Calculated properties

crystal	space group	system	method	remark	result
a free-standing (111) film of 5 cation layers cut from cubic (Fm-3m) ZrO2	-	at +3% biaxial strain, bare, held to its symmetry	r2SCAN+rVV10	this method missed its lab check; keeps its phase only while its symmetry is held	percentage change from bulk in the separation of cation layers 1 and 2 (labelled from the surface inwards, mean of upper and lower faces) -1.7 %; percentage change from bulk in the separation of cation layers 2 and 3 (labelled from the surface inwards, mean of upper and lower faces) 0.4 %
(0001)-oriented α-Al2O3 with a hydroxylated surface (15.3 bridging OH sites/nm²)	-	band of the umbrella of CH3 bonded to Al (the lower in wavenumber of 2 such; one mode per cell) at the reacting site after the step O-SiMe3* + Al2Me6 → O-Al2Me5* + SiMe4 (earlier: SiMe3(NMe2) binds at O-H and loses NMe2 as HNMe2), cell area 1.4 nm²	rev-vdW-DF2	not checked against measurements; the product may have lower forms	IR intensity per cell with the field normal to the surface 21 km/mol
MgBr2 (top)/GaSe (bottom) bilayer with antiparallel alignment and AbbA CbA stacking	-	stacking order: bottom → top, anions: uppercase, in-plane lattices: strained to match	rev-vdW-DF2 with spin-orbit coupling	not checked against measurements	VBM relative to the vacuum level above (at 0.21 of the way from Γ to K) -5.788 eV; contribution of layer 1 from the bottom to the valence band maximum 96 %; contribution of layer 2 from the bottom to the valence band maximum 4 %; zone-center conduction-band minimum (CBM) measured from the upper-surface vacuum level -4.057 eV; CBM weight on layer 1 from the bottom 97 %; CBM weight on layer 2 from the bottom 3 %
MoOCl4 adsorbed on Mo(110) with an Al precoverage of 14.3 nm⁻²	-	surface cell area 1.12 nm²	rev-vdW-DF2	this method missed its lab check on clean surfaces; it may split as it lands	chemisorption or physisorption energy (negative if bound) -4.16 eV
amorphous InGaZnO4 surface carrying 6.9 × 10¹⁴ OH/cm²	-	band of the Ga-F stretch of F bonded to Ga and W (mixed with the Zn-O stretch of OH bonded to two Zn; one mode per cell) at the reacting site before the step O-H* + O-WF5* → (O)2WF4* + HF (earlier: WF6 binds at O-H and loses F as HF), cell area 1.2 nm²	rev-vdW-DF2	not checked against measurements; one small patch, and a learned potential made the glass; less sure, as it couples to atoms that were held	IR intensity per cell with the field normal to the surface 1.8 km/mol
saddle point for gas-phase formation of Mo(SiBrF2)Br3 from MoBr4 and SiF2 by insertion	-	triplet PES, step 2/2	ωB97X-D3(BJ)	-	distance between the Mo and Br atoms whose bond is broken in the reaction 2.57 angstrom; Mayer bond order of the Mo–Br bond broken in the reaction 0.68; distance between the Mo and Si atoms that become bonded in the reaction 2.41 angstrom; MBO of the Mo–Si bond that forms in the reaction 0.94; distance between the Si and Br atoms that become bonded in the reaction 2.37 angstrom; MBO of the Si–Br bond that forms in the reaction 0.73
Hf0.5Zr0.5O2 with the antipolar Pbca structure	-	lattice-matched to the polar phase's (101) plane under 0% biaxial strain, own minimum-energy orientation, cation disorder from a single Hf16Zr16O64 SQS	r2SCAN meta-GGA	not checked against measurements	min(a_pc, b_pc, c_pc) 5.051 angstrom; pseudocubic lattice parameter b_pc, with a_pc ≤ b_pc ≤ c_pc 5.078 angstrom; largest of the three pseudocubic cell lengths 5.245 angstrom
wurtzite ZnO	P63mc	Al on Zn's site next to Li on Zn's site, charge 0, Cs symmetry, local vibrational mode: the 10th highest of 10, in a phonon gap	r2SCAN meta-GGA	its lab check passed, but had no case like this	harmonic frequency ω 309 cm-1